Simulation summary

Within PBEsol, the band of the antisymmetric C-H stretch of CH3 bonded to Si (6 modes per cell) at the reacting site before the step O-SiMe3* + AlMe3 → O-AlMe2* + SiMe4 (earlier: SiMe3(NMe2) binds at O-H and loses NMe2 as HNMe2) on α-cristobalite SiO₂(101) slab bearing 4.9 single silanols (≡Si-OH) per square nanometer of surface (A_cell = 1.6 nm²) (remark: not checked against measurements; rough, from few k-points) is found to have an integrated IR absorption intensity per cell, summed over both in-plane polarisations of 15 km/mol. Within r2SCAN+rVV10, a shorted capacitor of polar (Pca21) Hf0.5Zr0.5O2 (001) between N-ended TiN(111) electrodes (8 cation planes thick, ordered alloy, rock-salt TiN strained to fit the film, abrupt single-domain model, polarization counted from cubic fluorite, with 1/2 O removed for each outermost cation at its top interface, polarized away from the top interface) (remark: not checked against measurements; an electrode reconstructed in the reference capacitor) is found to have a ΔΦBn (top interface, vs. stoichiometric interface) of -0.30 eV. Within LAK on r2SCAN geometries, an In atom (bonded to 5 O; 3.00 Å from the defect) at interstitial H (charge -1; as a hydroxyl; nearest metals Ga at 2.5 Å, Ga at 2.5 Å, Ga at 2.8 Å, In at 2.8 Å and In at 3.0 Å) in amorphous oxide with a metal composition of In:Ga:Zn = 1:2:1 (remark: such values missed their lab check, which had only other elements; a learned potential made the glass; it may ionize in a larger cell; metals trap two of the electrons, and in HSE06 such forms are almost never as stable as charge +1; includes a lasting rearrangement of the glass) is found to have a ¹¹⁵In nuclear quadrupole coupling constant (C_Q) of 223 MHz. Within BEEF-vdW on rescaled rev-vdW-DF2 geometries, Pd in place of one Si atom 5.1 Å below the Si-terminated C49-TiSi2(021) surface (axes a < c < b) (remark: the same calculation in rev-vdW-DF2 missed its lab check on pure metals; the real surface would probably be partly covered by its own adatoms) is found to have a substitution energy of Pd for Si relative to bulk Pd and bulk Si of 0.17 eV. Within optB86b-vdW on r2SCAN geometries, vacancy-mediated migration of Ge in tantalum hemicarbide (P3̄m1) (Ta-site species + V_Ta pair, chemical-potential range cut off by elemental precipitation or spontaneous vacancies, stability against other compounds not imposed) (remark: the same calculation in r2SCAN missed its lab check; diffusion in real samples may be far faster) is found to have an activation energy of diffusion with equilibrium vacancies, Ta-rich of 8.24 eV and an activation energy of diffusion with equilibrium vacancies, C-rich of 7.25 eV. An ordered monolayer of the aminosilane C15H33NSi (O-H* + R-SiMe2(NMe2) → O-SiMe2R* + HNMe2, R = undec-10-enyl) on hydroxyl-covered (0001) plane of α-phase Al₂O₃ with 15.3 × 10¹⁴ bridging OH groups per cm² (molecular coverage 2.04 nm⁻², 2 per periodic cell) was studied in rev-vdW-DF2 (remark: this kind of calculation missed its lab check), where its monolayer thickness (top atom of the uncoated surface to top atom of the molecules, excluding H) equals 8.4 Å. Within PBEsol on r2SCAN geometries, vacancy-mediated migration of Be in ditantalum nitride (P3̄1m) (replacing tantalum, with a tantalum-site vacancy as its partner) (remark: not checked against measurements) is found to have a binding energy of the solute–vacancy pair (positive values mean binding) of 0.28 eV. Within r2SCAN with HSE06 band edges, C substituting for Al in ordered Ga₀.₈₇₅Al₀.₁₂₅As (F4̄3m) (atomically ordered alloy, growth limit most favourable to defect formation, carbon and aluminum chemical potentials of 0 and -1.25 eV, respectively, measured from the elements) (remark: not checked against measurements) is found to have an E_f(q = +1, EF = E_VBM) of 3.27 eV, an E_f(q = 0, EF = E_VBM) of 4.27 eV, an E_f(q = -1, EF = E_VBM) of 5.51 eV and a defect formation energy with EF halfway between the VBM and CBM of 4.01 eV.